First-principles data

formula  symmetry  system  method  remark  result
CaBa5  Amm2, No. 38  (010) slab, film thickness 4.3 Å  HSE06  doubtful: the cells may differ in a second way, such as a distortion that only some of them made, so their differences needn't come from the stated change  DOS within ~0.2 eV of EF 1.925 states/eV per atom
Hf2Ni4ZnAl  P-3m1  (10-10) surface, 10.5 Å film  LDA  -  DOS within ~0.2 eV of EF 0.576 states/eV per atom
AuTi6As2  P-62m, No. 189  -  SOGGA  -  DOS within ~0.2 eV of EF 0.726 states/eV per atom
Zr4NS  I41md, No. 109  (100) slab, film thickness 7.9 Å  HSE06  -  DOS within ~0.2 eV of EF 0.594 states/eV per atom
IrRu5  P-62m, No. 189  -  r2SCAN  -  DOS within ~0.2 eV of EF 0.741 states/eV per atom
AuEuAs  P63/mmc, No. 194  -  HSE06  -  DOS within ~0.2 eV of EF 0.035 states/eV per atom; spin polarisation of the electronic states near the Fermi level 54.21 %; maximum local spin moment 6.964 Bohr magnetons
TaZn8  I4/mmm  (100) surface, 16.3 Å film  MS-B86bl  -  DOS within ~0.2 eV of EF 0.362 states/eV per atom
Mg3Y2Sc  P4/mmm  (110) surface, 7.8 Å film  LDA  -  DOS within ~0.2 eV of EF 1.353 states/eV per atom
Ba6PN2  C2/m, No. 12  -  TM  -  DOS within ~0.2 eV of EF 0.620 states/eV per atom
Al2MoTi  Imm2, No. 44  (100) slab, film thickness 12.2 Å  WC  -  DOS within ~0.2 eV of EF 0.821 states/eV per atom
VTiC2  P63/mmc, No. 194  (11-20) slab, film thickness 7.4 Å  PBEsol  -  DOS within ~0.2 eV of EF 0.552 states/eV per atom; spin polarisation of the electronic states near the Fermi level 40.30 %; maximum local spin moment 0.654 Bohr magnetons
In4Cu2Sr3  C2/m, No. 12  -  PBEsol  -  DOS within ~0.2 eV of EF 0.504 states/eV per atom; G_VRH 24.44 GPa; modulus of elasticity (Hill average) 61.42 GPa; Poisson's ratio from the Hill-averaged bulk and shear moduli 0.257; polycrystalline longitudinal sound velocity 3.528 km/s; transverse sound velocity vt of the polycrystalline aggregate 2.019 km/s